DFT results

[HSE06 on r2SCAN geometries] amorphous InGaZnO4 of low density (5.24 g/cm³), In atom (bonded to 5 O; to 4 O without the defect; 3.40 Å from the defect) at an O vacancy (charge +2; the missing O was bonded to 1 In, 1 Ga and 1 Zn; nearest metals Zn at 2.2 Å, Ga at 3.0 Å, Zn at 3.4 Å, In at 3.4 Å and Zn at 3.4 Å) (remark: such values missed their lab check, which had only other elements; a learned potential made the glass; the structure isn't a minimum in HSE06; includes a lasting rearrangement of the glass): quadrupole coupling C_Q of ¹¹⁵In = 257 MHz